With r2SCAN + dilute-defect thermodynamics, we obtain for Re2Al in I4/mmm (0.2 at% Re above stoichiometry) (remark: this method missed its lab check on diffusion in compounds; the path's top is no true saddle, so the barrier is a little low) a Q_eff(V_Re, ⟂ c, 300 °C) = E_f + Em of 5.31 eV.